freestanding hexagonal BN monolayer with one B atom replaced by Ga and one H atom adsorbed next to it
functional: rev-vdW-DF2
remark: depends on the cell's size; a lower bound, as the guest's own compounds aren't counted; not checked against measurements
formation energy when neutral (B-rich, with Ga from solid Ga and H from H2 gas): 4.63 eV
formation energy when neutral (N-rich, with Ga from solid Ga and H from H2 gas): 2.08 eV

Nb adsorbed on free-standing single-layer 2H-WSe2
functional: DFT-HSE06
remark: the same atoms are lower as another defect; not checked against measurements
formation energy when neutral (from bcc Nb): 4.95 eV